## non-crystalline InGaZnO4 formed by cooling at 270 kelvin per picosecond, Ga atom (bonded to 4 O; 3.28 Å from the defect) at interstitial H (charge -1; as a hydroxyl; nearest metals Ga at 2.4 Å, In at 2.6 Å, In at 2.6 Å, Zn at 3.0 Å and Ga at 3.2 Å)
r2SCAN results
remark: such values missed their lab check; a learned potential made the glass; it may ionize in a larger cell; metals trap two of the electrons, and in HSE06 such forms are almost never as stable as charge +1; includes a lasting rearrangement of the glass
⁷¹Ga quadrupole coupling C_Q (eQV_zz/h): 28.3 MHz
asymmetry ηQ of the quadrupole coupling tensor: 0.56